Calculated properties

Q: What does r²SCAN+rVV10 give for Bi4CdLa2 [P-4m2]?
A: The heat of formation is -0.76 eV per atom.

Q: What does DFT-r2SCAN give for AgErPb [P-62m]?
A: The heat of formation is -0.46 eV per atom.

Q: What does r²SCAN+rVV10 give for BeNa2Se2 [Ibam]?
A: The heat of formation is -1.16 eV per atom.

Q: What does DFT-r2SCAN give for cobaltite (AsCoS)?
A: The heat of formation is -0.48 eV per atom.